DFT results

According to r2SCAN+rVV10, In4PSb3 (Pmm2) has an elastic shear modulus of 24 GPa and a tensile modulus of 63 GPa.
According to r²SCAN, a (100) slab of CsCuGeTe3 (P4cc) has a γ_surf of 0.1 J/m2.
At the r²SCAN level, HfPtSi (F-43m) shows a compression modulus of 174 GPa.
At the HSE06, on the structure from r2SCAN level, AlN (P6122) shows a HSE06 electronic dielectric constant of 3.53. In the lab, AlN (P63mc) shows an electronic permittivity of 4.6.